{"compound": "LaYNi2Si4", "space_group": "Amm2", "method": "r2SCAN meta-GGA", "ε1 at 633 nm": 2.7, "ε2 at 633 nm": 17}
{"compound": "Ca2MgSn8", "space_group": "P4/mmm", "method": "r2SCAN meta-GGA", "ε1 at 633 nm": -26, "ε2 at 633 nm": 21}
{"compound": "Sr3Pd6PtB2", "space_group": "R-3m", "method": "r2SCAN meta-GGA", "ε1 at 633 nm": -1.6, "ε2 at 633 nm": 16}
{"compound": "BaAuGa2", "space_group": "Cmcm", "method": "r2SCAN meta-GGA", "ε1 at 633 nm": -1.7, "ε2 at 633 nm": 14}